Computed values

DFT-PBEsol predicts that Cl/Ru(10-10) (single adatom) has a d_min(adatom–Ru) at the saddle point of the lowest-energy hopping path of 2.37 Å, a saddle-point height over the outermost atom of the clean surface, lowest-energy hopping path of 1.55 Å, a Bader charge in the transition state (TS) of the easiest hop of -0.43 e and an adatom spin moment magnitude (Hirshfeld) at the lowest-barrier hopping saddle point of 0.00 Bohr magnetons.